First-principles data

| Compound | Case | Functional | Remark | Result |
|---|---|---|---|---|
| SiO₂ on the polar planes of GaN | N vacancy (charge -1; 3.9 Å into the GaN from the interface at the Ga face (0001) of GaN; nearest its centre are Ga at 1.8 Å, Ga at 1.8 Å and Ga at 1.9 Å) in a stack | PBEsol on HSE06 geometries | atoms' shifts narrowly missed their lab check; one small model of the interface | change in Ga 2p binding energy on introducing the defect (initial-state model, single atom, lower in value of 2 kinds of site 1.8 Å from the defect centre) -0.22 eV; initial-state contribution to the defect-induced Ga 2p binding-energy shift ΔE_B of an individual atom 1.8 Å from the defect center (algebraically higher of 2 distinct shifts at that distance) -0.11 eV; change in Ga 2p binding energy on introducing the defect (initial-state model, single atom, lower in value of 2 kinds of site 1.9 Å from the defect centre) -0.35 eV; initial-state contribution to the defect-induced Ga 2p binding-energy shift ΔE_B of an individual atom 1.9 Å from the defect center (algebraically higher of 2 distinct shifts at that distance) -0.29 eV; defect-induced initial-state ΔE_B(N 1s) for one atom at a distance of 2.9 Å from the defect center -0.28 eV; defect-induced initial-state ΔE_B(N 1s) for one atom at a distance of 3.0 Å from the defect center -0.18 eV |
| Al2O3 on As-terminated In0.5Ga0.5As(001) | As dangling bond (backed by one As, one Ga and one In) with S in place of the As (charge -2; 1.0 Å into the In0.5Ga0.5As from the interface; nearest its centre are S at 0.0 Å, Ga at 2.3 Å and In at 2.5 Å) in a stack | PBEsol on HSE06 geometries | atoms' shifts narrowly missed their lab check; one small model of the interface; the alloy is an ordered stand-in; includes a wider rearrangement of the stack | defect-induced initial-state ΔE_B(Ga 2p) for one atom at a distance of 2.3 Å from the defect center -0.60 eV; defect-induced initial-state ΔE_B(In 3d) for one atom at a distance of 2.5 Å from the defect center -0.42 eV; defect-induced initial-state ΔE_B(O 1s) for one atom at a distance of 3.3 Å from the defect center -0.56 eV; defect-induced initial-state ΔE_B(Al 2p) for one atom at a distance of 3.5 Å from the defect center -0.36 eV; defect-induced initial-state ΔE_B(O 1s) for one atom at a distance of 3.7 Å from the defect center -0.47 eV; defect-induced initial-state ΔE_B(As 3d) for one atom at a distance of 3.8 Å from the defect center -0.45 eV |
| Al₂O₃ on InGa₃Zn₂O₈ (both amorphous) | interstitial O (charge 0; 0.9 Å into the amorphous InGa3Zn2O8 from the interface; nearest its centre are O at 0.0 Å, O at 1.5 Å and Al at 1.9 Å) in a stack | PBEsol on HSE06 geometries | atoms' shifts narrowly missed their lab check; one small model of the interface | defect-induced initial-state ΔE_B(Ga 2p) for one atom at a distance of 2.8 Å from the defect center 0.17 eV; defect-induced initial-state ΔE_B(O 1s) for one atom at a distance of 2.9 Å from the defect center 0.15 eV; ground-state (initial-state) O 1s binding-energy shift due to the defect, averaged over 2 atoms 3.0 Å from the defect's centre, 3rd highest in value of the 3 sorts at that distance -0.08 eV; defect-induced O 1s core-level binding energy shift (initial-state approximation, single atom at 3.0 Å from the defect centre, 2nd highest in value of 3 groups there) -0.03 eV; initial-state contribution to the defect-induced O 1s binding-energy shift ΔE_B of an individual atom 3.0 Å from the defect center (algebraically largest of 3 distinct shifts at that distance) 0.22 eV; defect-induced initial-state ΔE_B(Al 2p) for one atom at a distance of 3.0 Å from the defect center 0.04 eV |
| amorphous SiO2 on amorphous InGaZnO4 (model 2) | O vacancy with 2 N in place of 2 O beside it (charge 0; 2.6 Å into the amorphous InGaZnO4 from the interface; nearest its centre are Ga at 1.0 Å, N at 1.1 Å and N at 2.0 Å) in a stack | PBEsol on HSE06 geometries | atoms' shifts narrowly missed their lab check; one small model of the interface; includes a wider rearrangement of the stack; atoms move off their sites | defect-induced initial-state ΔE_B(Ga 2p) for one atom at a distance of 1.0 Å from the defect center -0.16 eV; defect-induced initial-state ΔE_B(O 1s) for one atom at a distance of 2.5 Å from the defect center 0.61 eV; defect-induced initial-state ΔE_B(Ga 2p) for one atom at a distance of 2.5 Å from the defect center 0.01 eV; defect-induced initial-state ΔE_B(In 3d) for one atom at a distance of 2.6 Å from the defect center -0.16 eV; defect-induced initial-state ΔE_B(Ga 2p) for one atom at a distance of 2.7 Å from the defect center -0.25 eV; defect-induced initial-state ΔE_B(O 1s) for one atom at a distance of 2.7 Å from the defect center -0.14 eV |